{"compound": "(001)-oriented InI2 surface", "space_group": "Pnna", "system": "t_film = 16.6 Å", "method": "HSE06", "ionization potential [eV]": 6.7}
{"compound": "FrLi2As", "space_group": "Pmmn", "system": "(010) surface, 14.1 Å film", "method": "PBEsol", "ionization potential [eV]": 2.7}
{"compound": "(010)-oriented GaAuSe2 surface", "space_group": "Pna21", "system": "t_film = 8.5 Å", "method": "PBEsol", "ionization potential [eV]": 5.5}
{"compound": "(100)-oriented ZnBeS2 surface", "space_group": "Pmn21", "system": "t_film = 10.8 Å", "method": "rev-vdW-DF2+U", "ionization potential [eV]": 6.5}
{"compound": "(001)-oriented rocksalt SrS surface", "system": "t_film = 12.0 Å", "method": "AM05", "ionization potential [eV]": 4.2}
{"compound": "LuBiO4", "space_group": "C2/c", "system": "(010) surface, 10.9 Å film", "method": "r2SCAN", "ionization potential [eV]": 7.4}
{"compound": "HfSe3", "system": "two-dimensional crystal", "method": "r2SCAN", "ionization potential [eV]": 5.6}
{"compound": "(10-10)-oriented BiCuCa surface", "space_group": "P63mc", "system": "t_film = 4.0 Å", "method": "HSE12+SOC", "remark": "doubtful: this k-mesh is coarse for a metal", "ionization potential [eV]": 4.0}
{"compound": "(11-20)-oriented TlLaSeTe surface", "space_group": "R3m", "system": "t_film = 8.9 Å", "method": "PBEsol", "ionization potential [eV]": 4.4}
{"compound": "MgV2O2F8", "space_group": "C2/m", "system": "sheet, 1 layer", "method": "HSE06+D3(BJ)", "ionization potential [eV]": 11.2}
{"compound": "In3GaSe3S", "system": "Zn substituting for Ga (next to 1 In, 1 S and 2 Se) in a sheet, 1 in 4", "method": "HISS", "ionization potential [eV]": 6.5}
{"compound": "GeTe", "system": "Se_Te in a sheet, 6.25% Se doping", "method": "LDA", "ionization potential [eV]": 5.5}